Crystal  Space group  Case  Method  Refractive index n at 589 nm (below the direct band gap)  Birefringence Δn at 589 nm for a photon energy below the direct gap
KYSiS4  P21  gap: HSE06, wavelength: 589, thickness: 500  r2SCAN with independent particles and HSE06's gap, at 589 nm  2.19  0.098
Ti₄SnO₁₀  P-1  gap: HSE06, wavelength: 589, thickness: 500  r2SCAN+rVV10 with independent particles and HSE06's gap, at 589 nm  2.42  0.196
Cs2SiS3  C2/m  gap: HSE06, wavelength: 589, thickness: 500  r2SCAN with independent particles and HSE06's gap, at 589 nm  1.93  0.100
lead diphosphate  P-1  gap: HSE06, wavelength: 589, thickness: 500  r2SCAN with independent particles and HSE06's gap, at 589 nm  1.90  0.023
indium digermanate  Fd-3m  gap: HSE06, wavelength: 589, thickness: 500  r2SCAN with independent particles and HSE06's gap, at 589 nm  2.02  0.000
ScInS₃  Cmc2₁  gap: HSE06, wavelength: 589, thickness: 500  r2SCAN with independent particles and HSE06's gap, at 589 nm  2.59  0.260
Cs₄MnF₆  R-3c  gap: HSE06, wavelength: 589, thickness: 500  r2SCAN+U with independent particles and HSE06's gap, at 589 nm  1.54  0.000
tristrontium aluminate  I4/mmm  gap: HSE06, wavelength: 589, thickness: 500  r2SCAN with independent particles and HSE06's gap, at 589 nm  1.82  0.026
AgZn₂BO₄  I-42m  gap: HSE06, wavelength: 589, thickness: 500  r2SCAN with independent particles and HSE06's gap, at 589 nm  2.03  0.040
Ba₅Y₈Mn₄O₂₁  I4/m  gap: HSE06, wavelength: 589, thickness: 500  r2SCAN+U with independent particles and HSE06's gap, at 589 nm  2.04  0.029
inverse spinel dizinc stannate  Imma  gap: HSE06, wavelength: 589, thickness: 500  r2SCAN with independent particles and HSE06's gap, at 589 nm  1.97  0.036
ZnIn₂SnO₆  Ibca  gap: HSE06, wavelength: 589, thickness: 500  r2SCAN with independent particles and HSE06's gap, at 589 nm  2.01  0.005
Ca₂MoO₅  C2  gap: HSE06, wavelength: 589, thickness: 500  r2SCAN with independent particles and HSE06's gap, at 589 nm  2.01  0.164